{"formula": "Mn substituting for Al at the Σ5 (310)[001] symmetric tilt grain boundary in θ-CuAl2", "case": "1.1 solute atoms per nm²", "xc": "GGA-PBEsol", "remark": "may include another fault beside the boundary", "magnetic moment of the Mn solute [μB]": 3.31}
{"formula": "manganese at a Σ5 (001) twist grain boundary in face-centered cubic iridium", "case": "on Ir sites, solute coverage 2.71 atoms/nm²", "xc": "GGA-PBEsol", "magnetic moment of the Mn solute [μB]": 3.31}
{"formula": "Mn substituted on the Al site at the Al₃Sc (L1₂) Σ11 (113)[11̄0] symmetric tilt boundary", "case": "solute concentration per unit boundary area: 0.9 nm⁻²", "xc": "GGA-PBEsol", "magnetic moment of the Mn solute [μB]": 3.18}